Simulation summary

Formula & System & Theory & Average displacement of the anions with respect to the cations [Å] & Path-averaged dynamical charge of the anion [e] \\
\hline
polar orthorhombic (Pca21) Hf₀.₅Zr₀.₅O₂ with Sr on 3.12% of the cation sites and compensating vacancies on 1.56% of the O sites & (111) film at -2% biaxial strain, one quasi-random Zr16Hf15SrO63 cell, uniform polarization reversal with oxygen crossing the cation planes, through Pbcm & r2SCAN+rVV10 & 0.653 & -2.02 \\